DFT results

- MgSc₂Zr (No. 123): hybrid DFT (HSE06) volume 23.9 A^3/atom
- TaAu (No. 129): rev-vdW-DF2 volume 17.6 A^3/atom
- ordered In₀.₅Al₀.₅Cl₃ (No. 5): HSE06+D3 volume 25.4 A^3/atom
- AlZn₃ (No. 166), +3% (0001) biaxial strain: hybrid DFT (HSE06) calculated energy band gap 0.00 eV
- BaSrCdCl₆ (No. 44): DFT (PBEsol) m_e* 0.66 mₑ
- MoRu₄Al₃ (No. 123): vdW-DF-cx near-Fermi-level density of states (DOS, window half-width ≈ 0.2 eV) 0.412 states/eV per atom
- Ir₂PtNi (No. 119), +1.5% (001) biaxial strain: rMS-RPBEl volume 13.6 A^3/atom
- RbKMgCl₄ (No. 107): rSCAN volume 27.8 A^3/atom